Simulation summary

orthorhombic Al<sub>2</sub>PdZr (No. 63) by DFT-r2SCAN => λ<sub>ep</sub> 0.326, electronic mean free path at room temperature 8.491 nm